formula	case	method	remark	result
amorphous In-Zn mixed oxide with a molar In-to-Zn ratio of 2:1	O atom (of a hydroxyl; neighbours Zn at 1.99 Å (which has 4 O), In at 2.30 Å (6 O), In at 2.46 Å (6 O); H at 0.983 Å; 0.98 Å from the defect) at interstitial H (charge +1; as a hydroxyl; nearest metals Zn at 2.4 Å, Zn at 2.6 Å, In at 2.7 Å, In at 2.9 Å and In at 2.9 Å)	DFT (r2SCAN)	such values missed their lab check; a learned potential made the glass	¹⁷O NMR quadrupolar coupling parameter C_Q -5.25 MHz; electric field gradient asymmetry parameter 0.43
Cr/o-Hf0.5Zr0.5O2/Cr stack in short circuit ((001)-oriented Pca2_1 film, (110)-oriented metal)	8 cation monolayers, no alloy disorder, single-domain state, abrupt contacts to bcc Cr strained onto the film, P defined relative to centrosymmetric cubic fluorite	LDA on r²SCAN+rVV10 geometries	the same calculation in HSE06 missed its lab check; the electrode is strained by up to 5.4%	electron injection barrier at the electrode from which the polarization points away 1.35 eV; Φ_n (P pointing toward the interface) 1.63 eV; p-type SBH (polarization away from the interface) 2.65 eV; p-type SBH (polarization into the interface) 2.37 eV
clean α-quartz SiO2(0001), reconstructed with Si–O–Si bridges	Cl atom (bonded to Si of the surface) of the adsorbed product of the step HfCl4 → HfCl3* + Cl*, θ = 0.70 nm⁻²	PBEsol ΔSCF on r²SCAN+rVV10 geometries	not checked against measurements; the product may have lower forms	Cl 2p3/2 binding energy shift relative to Cl bonded to Hf in gas-phase HfCl4 -0.54 eV
Ti(CH3)(ads) → Ti(CH2)(ads) + H(ads) on Ti5Si3(0001) with mixed Si/Ti termination	-	rev-vdW-DF2	this method missed its lab check; the program warned about an electronic state	energy barrier for the surface reaction from the adsorbed initial state 0.73 eV
amorphous Ga-Zn oxide (Ga:Zn = 5:1)	O atom (bonded to 3 Ga at 1.85 to 1.89 Å) (the higher in coupling of 2 such), defect-free, quenched sample 7	r²SCAN with semicore states	such values missed their lab check; a learned potential made the glass	¹⁷O NMR quadrupolar coupling parameter C_Q 5.69 MHz
Si3≡Si• dangling bond near the Al2O3/Si(001) interface	0.5 Å into the Si from interface 2, the lower (001) face of Si against Al2O3, total charge -1, reaction: Si-H + H in a bond of the channel → bare Si + H2	r²SCAN + harmonic transition-state theory	one path at one site in one model; the bonds that change differ from those named; only H's modes are counted; no tunnelling; the same calculation in HSE06 missed its lab check	forward kinetic isotope effect, k_H/k_D, at 125 °C 2.9; forward kinetic isotope effect, k_H/k_D, at 400 °C 2.0; hydrogen/deuterium rate ratio of the back reaction at 125 °C 3.6; hydrogen/deuterium rate ratio of the back reaction at 400 °C 2.6
a-Ta2O5 surface, OH coverage 4.7 nm⁻²	reaction O-Zr(NEtMe)3* + H2O → O-Zr(NEtMe)2(OH)* + HNEtMe (co-reactant's ligand exchange; following O-H* + Zr(NEtMe)4 → O-Zr(NEtMe)3* + HNEtMe; the grafted Zr is bonded to one O and one OH of the surface), 1.27 nm² supercell	RPBE//r²SCAN+rVV10	not checked against measurements; one patch of a glass that a learned potential made	adsorption energy before reaction (negative if bound) -0.43 eV; energy of the separated products relative to the separated reactants, at the best site found -1.14 eV
cubic rocksalt (B1) GaN with magnesium and tungsten substituting 37.5% and 12.5% of the cations, respectively	fully relaxed Ga24Mg18W6N48 supercell, one special quasi-random structure	HSE06 on r²SCAN+rVV10 geometries	the same calculation in r2SCAN+rVV10 missed its lab check	energy above the wurtzite phase 221.7 meV per formula unit